{"compound": "HfSeS", "space_group": "C2/m", "method": "r2SCAN+rVV10", "V_zz(Se) [×10²¹ V/m²]": 0.71, "EFG asymmetry parameter η at the Se site": 0.50, "V_zz(S) [×10²¹ V/m²]": -0.95, "EFG asymmetry parameter η at the S site": 0.40, "magnitude of the S quadrupole coupling constant [MHz]": 1.60, "S NQR frequency ν_NQR (highest line) [MHz]": 0.821}